Calculated properties

formula; case; theory; IP [eV]
RbMgAgTe2; (100) film, about 9 Å thick, with S for the outermost Te; GAM; 3.7